* clean TiN(100), surface Ti atom (bonded to H and 5 N; 0.1 Å above the adsorbate-free surface's top heavy atom) beside reacted HCl (split into Cl (on Ti) and H (on Ti)), coverage 0.86 per nm²: r²SCAN on r²SCAN+rVV10 geometries (remark: other products may be lower) ground-state Bader charge of Ti 1.89 e, Bader charge on Ti in the core-hole state, including the charge of the hole 1.50 e
* HfO2(-111) (monoclinic, hydroxylated, 2.3 terminal OH nm⁻² + 2.3 bridging OH nm⁻²), Ti atom (bonded to 4 Cl, and to O of the surface) of intact adsorbed TiCl4, coverage 0.76 per nm²: r²SCAN on r²SCAN+rVV10 geometries (remark: a bond of the surface opens) ground-state Bader charge of Ti 2.10 e
* O-covered Ir(111) (0.25 ML, fcc sites, 2×2), Ti atom (bonded to 4 Cl, and to O of the surface) of intact adsorbed TiCl4, coverage 0.98 per nm²: r²SCAN on r²SCAN+rVV10 geometries ground-state Bader charge of Ti 2.00 e, Bader charge on Ti in the core-hole state, including the charge of the hole 1.64 e, number of electrons gained by the adsorbate on core-hole formation from Bader analysis, which overestimates the charge transfer 1.13
* anatase (TiO2), missing titanium atom (v_Ti), charge -4, atom: Ti with 6 O at 1.80 to 2.17 Å, 2.9 Å from the defect: r2SCAN ground-state Bader charge of Ti 2.29 e, shift in the QTAIM atomic charge of Ti from its value in the defect-free crystal -0.04 e
* TiN(001)/m-HfO2(010)/TiN(001) stack with 7.5 extra O atoms per nm², Ti atom (bonded to 6 N at 2.08 to 2.14 Å; 4.4 Å into the electrode from the electrode's outer plane) in a stack: r2SCAN (remark: one small model of the interface) ground-state Bader charge of Ti 1.86 e
* monoclinic ZrO2(010) between TiN(001) electrodes with 5.5 more O per nm², Ti atom (bonded to 2 O at 1.95 to 2.23 Å and 4 N at 1.97 to 2.19 Å; 3.1 Å from the defect's centre; in the electrode's outer plane) at Al on N's site (2.0 Å into the monoclinic ZrO2(010) from the electrode's outer plane) in a stack: r2SCAN (remark: one small model of the interface; includes a wider rearrangement of the stack; atoms move off their sites) ground-state Bader charge of Ti 1.99 e
* one Ti atom adsorbed on 6% biaxially tensile-strained free-standing monolayer h-BN with a single B vacancy, where it lands: r²SCAN+rVV10 Ti Bader charge 1.66 e, m_Hirshfeld(Ti) 0.95 Bohr magnetons, net spin magnetization 1 Bohr magnetons, minimum Ti–N separation 1.89 angstrom
* junction of amorphous HfO2 and amorphous SiO2 between TiN(001) slabs with its oxygen content raised by 1.7 atoms per square nanometer, Ti atom (bonded to 5 N at 2.08 to 2.15 Å and 1 O at 2.14 Å; bonded to the added O; 2.1 Å into the electrode from the electrode's outer plane against the amorphous SiO2) at O on N's site (4.2 Å into the electrode from the electrode's outer plane against the amorphous HfO2) in a stack: r2SCAN (remark: one small model of the interface) ground-state Bader charge of Ti 1.81 e
* hydroxylated α-Al2O3(0001) surface with 15.3 bridging OH groups per nm², Ti atom (in Cl2Ti; bonded to 2 Cl, and to 3 O of the surface) of the adsorbed product of the step O-H* + O-TiCl3* → (O)2TiCl2* + HCl (earlier: TiCl4 binds at O-H and loses Cl as HCl), coverage 0.73 per nm²: r²SCAN on r²SCAN+rVV10 geometries (remark: the product may have lower forms) ground-state Bader charge of Ti 2.16 e
* SiC in F-43m, titanium on a silicon site at a coherent twin boundary (CTB) on (111), a rotation twin, charge 0: r2SCAN Bader charge of Ti at the site nearest the fault plane 1.82 e, nearest-neighbor distance of Ti on the site nearest the fault plane 1.995 angstrom, Bader charge of Ti far from the fault 1.82 e, nearest-neighbor distance of Ti far from the fault 2.001 angstrom, relaxation volume at a bulk-like site far from the fault plane 5.4 Å3
* bare C54-TiSi2(001), surface Ti atom (bonded to H and 7 Si, and to C of the adsorbate; level with the adsorbate-free surface's top heavy atom) beside intact adsorbed SiMe3(NHSiMe3), coverage 0.64 per nm²: r²SCAN on r²SCAN+rVV10 geometries (remark: the thin slab distorts; the surface is metastable, as it has a lower form; a bond of the surface opens) ground-state Bader charge of Ti 1.26 e, Bader charge on Ti in the core-hole state, including the charge of the hole 0.85 e
* CoSi2 in Fm-3m, titanium in an interstitial position (Ti_i): r2SCAN net Bader charge of titanium 1.29 e, local magnetic moment on Ti 0.0 Bohr magnetons, relaxation volume 12.2 Å3, nearest Ti–Si separation 2.48 angstrom, nearest Ti–Co separation 2.61 angstrom
* an extra Ti atom in amorphous Ta50C25N25, relaxed from the largest voids, mean over sites: r2SCAN (remark: a learned potential made the glass) Bader charge of Ti at rest 1.44 e, volume enclosed by the zero-flux surfaces around Ti at its equilibrium site 9.2 Å3, magnetic moment of Ti at rest 0.0 Bohr magnetons, shortest Ti–X distance (X = any atom), relaxed geometry 2.08 angstrom
* Ru(0001), with a quarter layer of O in hcp hollows (2×2), Ti atom (in C6H18N3Ti; bonded to 3 N, and to 2 O of the surface) of the adsorbed product of the step Ti(NMe2)4 → Ti(NMe2)3* + NMe2*, coverage 0.99 per nm²: r²SCAN on r²SCAN+rVV10 geometries (remark: the product may have lower forms) ground-state Bader charge of Ti 2.06 e, Bader charge on Ti in the core-hole state, including the charge of the hole 1.73 e, number of electrons gained by the adsorbate on core-hole formation from Bader analysis, which overestimates the charge transfer 1.05
* Ti substituting for W in amorphous W2N, mean over sites: r2SCAN (remark: a learned potential made the glass) Ti Bader charge 1.29 e, V_Bader(Ti) 9.8 Å3, magnetic moment of Ti 0.0 Bohr magnetons, first-neighbour distance of the Ti atom 2.35 angstrom
* InN in P63mc, titanium on an indium site at an I2-type (0001) stacking fault, charge +1: r2SCAN Bader charge of Ti at the site nearest the fault plane 2.04 e, nearest-neighbor distance of Ti on the site nearest the fault plane 1.96 angstrom, Bader charge of Ti far from the fault 2.05 e, nearest-neighbor distance of Ti far from the fault 1.948 angstrom